We ran DFT-r2SCAN on ordered RuSi0.75Ge0.25 [R3] ([1-100] axis strained uniaxially by -1.2%) and found that its ΔE vs. the undeformed cell is 1.755 meV/atom and its uniaxial stress σ (positive in tension) is -3.523 GPa.
When Sr2SH2 [P-3m1] (+2.25% shear, axes [1-100] and [0001]) is calculated with vdW-DF-cx, the ΔE vs. the undeformed cell is 1.074 meV/atom and the τ is 0.732 GPa.
We ran PET-OMat-S (machine-learned potential) on Co2Pt4AuCu intermetallic [P4mm] ((110) biaxial strain, ε = +3%) and found that its ΔE vs. the undeformed cell is 13.69 meV/atom and its mean biaxial stress (tension positive) is 4.782 GPa.
When zinc-blende CdS [F-43m] (+1.5% shear, axes [110] and [001]) is calculated with PET-OMAD-S (machine-learned potential), the ΔE vs. the undeformed cell is 0.440 meV/atom and the τ is 0.377 GPa.
We ran PET-OMat-S (machine-learned potential) on gadolinium manganese ruthenium germanide (GdMnRuGe2) [I-4m2] ((001) biaxial strain, ε = +1%) and found that its ΔE vs. the undeformed cell is 1.658 meV/atom and its mean biaxial stress (tension positive) is 1.493 GPa.
When Nb3TeI7 [P3m1] ([11-20] axis strained uniaxially by +1.6%) is calculated with PET-OMAD-S+D3(BJ) (machine-learned potential), the ΔE vs. the undeformed cell is 1.827 meV/atom and the uniaxial stress σ (positive in tension) is 1.225 GPa.
When cinnabar-type HgO ((10-10) biaxial strain, ε = -0.75%) is calculated with rev-vdW-DF2, the ΔE vs. the undeformed cell is 0.525 meV/atom and the mean biaxial stress (tension positive) is -0.502 GPa.
We ran MACE-MPA-0 (machine-learned potential) on AlB2-type TaB2 [P6/mmm] ((10-10) biaxial strain, ε = +1.5%) and found that its ΔE vs. the undeformed cell is 6.669 meV/atom and its mean biaxial stress (tension positive) is 7.450 GPa.
We ran DFT-PBEsol on Li2Au2SeS [C2/m] ((010) biaxial strain, ε = +0.5%) and found that its ΔE vs. the undeformed cell is 0.107 meV/atom and its mean biaxial stress (tension positive) is 0.184 GPa.
We ran PET-MAD-S 1.6 (machine-learned potential) on hexagonal WC (+2.4% [1-100] uniaxial strain, lateral dimensions fixed) and found that its ΔE vs. the undeformed cell is 10.90 meV/atom and its uniaxial stress σ (positive in tension) is 13.97 GPa.
We ran MACE-MPA-0 (machine-learned potential) on copper gallium germanide (Cu12Ga3Ge) [Fmm2] ((100) biaxial strain, ε = +0.5%) and found that its ΔE vs. the undeformed cell is 0.410 meV/atom and its mean biaxial stress (tension positive) is 1.024 GPa.
We ran vdW-DF-cx on chalcopyrite-type CuPN2 ((100) biaxial strain, ε = -0.8%) and found that its ΔE vs. the undeformed cell is 1.200 meV/atom and its mean biaxial stress (tension positive) is -2.454 GPa.
We ran EAM (force field) on W3Pd2 [I4/mmm] (+3% biaxial strain in the (110) plane, other dimensions held) and found that its ΔE vs. the undeformed cell is 36.24 meV/atom and its mean biaxial stress (tension positive) is 10.74 GPa.
When 1T-PtS2 [P-3m1] (+3% biaxial strain parallel to (10-10), zero out-of-plane strain) is calculated with rVV10, the ΔE vs. the undeformed cell is 13.38 meV/atom and the mean biaxial stress (tension positive) is 3.787 GPa.
When CoAl2SO8 [Cmmm] ((001) biaxial strain, ε = +1.6%) is calculated with PET-OMat-S (machine-learned potential), the ΔE vs. the undeformed cell is 4.728 meV/atom and the mean biaxial stress (tension positive) is 5.282 GPa.
We ran PET-OMat-S (machine-learned potential) on PuB2C [R-3m] ((10-10) biaxial strain, ε = +4.5%) and found that its ΔE vs. the undeformed cell is 43.08 meV/atom and its mean biaxial stress (tension positive) is 12.55 GPa.
We ran bond-order (force field) on ordered CdTe0.75Se0.25 [P-43m] ((001) biaxial strain, ε = +0.8%) and found that its ΔE vs. the undeformed cell is 0.693 meV/atom and its mean biaxial stress (tension positive) is 0.431 GPa.
We ran PET-OMat-S (machine-learned potential) on FeZn2Al6 intermetallic [P-62m] (+1% biaxial strain parallel to (0001), zero out-of-plane strain) and found that its ΔE vs. the undeformed cell is 1.964 meV/atom and its mean biaxial stress (tension positive) is 2.026 GPa.
When HfPd intermetallic [P4/nmm] ((110) biaxial strain, ε = +3%) is calculated with PET-OMat-S (machine-learned potential), the ΔE vs. the undeformed cell is 22.47 meV/atom and the mean biaxial stress (tension positive) is 6.141 GPa.
When zinc-blende InP (+2.25% shear, axes [001] and [110]) is calculated with PET-MAD-S 1.6 (machine-learned potential), the ΔE vs. the undeformed cell is 1.464 meV/atom and the τ is 0.870 GPa.
We ran DFT-PBEsol on lanthanum yttrium lutetium oxide (La2Y3LuO9) [P3m1] (+1.6% biaxial strain parallel to (10-10), zero out-of-plane strain) and found that its ΔE vs. the undeformed cell is 5.829 meV/atom and its mean biaxial stress (tension positive) is 4.356 GPa.
We ran rev-vdW-DF2 on hafnium zirconium tin selenide (Hf2ZrSn2Se10) [P-3m1] (+2% biaxial strain parallel to (0001), zero out-of-plane strain) and found that its ΔE vs. the undeformed cell is 7.984 meV/atom and its mean biaxial stress (tension positive) is 2.455 GPa.
We ran SG4 on cubic TiS2 [Fd-3m] (+3.38% shear strain between [001] and [110]) and found that its ΔE vs. the undeformed cell is 2.698 meV/atom and its τ is 1.381 GPa.
We ran SevenNet-l3i5 (machine-learned potential) on Sn2Ge2Si3 [R3m] ((0001) biaxial strain, ε = +1.6%) and found that its ΔE vs. the undeformed cell is 4.513 meV/atom and its mean biaxial stress (tension positive) is 1.746 GPa.
We ran PET-OMat-S (machine-learned potential) on Fe4Ir intermetallic [I4/m] (+2.4% biaxial strain parallel to (100), zero out-of-plane strain) and found that its ΔE vs. the undeformed cell is 14.97 meV/atom and its mean biaxial stress (tension positive) is 7.973 GPa.
When AgBi2S3Cl [P21/m] ((001) biaxial strain, ε = +2%) is calculated with DFT-PBEsol, the ΔE vs. the undeformed cell is 2.769 meV/atom and the mean biaxial stress (tension positive) is 1.018 GPa.
When tantalum tungsten molybdenum carbide (TaWMo2C4) [P3m1] (+2% biaxial strain parallel to (0001), zero out-of-plane strain) is calculated with MACE-MPA-0 (machine-learned potential), the ΔE vs. the undeformed cell is 21.59 meV/atom and the mean biaxial stress (tension positive) is 15.60 GPa.
When C9H5N [P-1] ((010) biaxial strain, ε = +3%) is calculated with r²SCAN+D3(BJ), the ΔE vs. the undeformed cell is 2.265 meV/atom and the mean biaxial stress (tension positive) is 1.054 GPa.
We ran DFT-r2SCAN on Sc4NiPt3Cu4Sn4 [P-43m] ((001) biaxial strain, ε = +2%) (remark: doubtful) and found that its ΔE vs. the undeformed cell is 1.214 meV/atom.
When AuRhGeS4 [Imma] (-2.25% biaxial strain in the (100) plane, other dimensions held) is calculated with DFT-PBEsol (remark: doubtful: two programs disagree under PBEsol), the ΔE vs. the undeformed cell is 15.67 meV/atom.
When nickel carbide (Ni3C) [P6322] (+2.25% biaxial strain parallel to (10-10), zero out-of-plane strain) is calculated with PET-MAD-S 1.6 (machine-learned potential), the ΔE vs. the undeformed cell is 13.63 meV/atom and the mean biaxial stress (tension positive) is 9.604 GPa.
When ordered Ge0.5Si0.5O2 [I41md] (+3% biaxial strain parallel to (001), zero out-of-plane strain) is calculated with DFT-r2SCAN, the ΔE vs. the undeformed cell is 23.81 meV/atom and the mean biaxial stress (tension positive) is 13.40 GPa.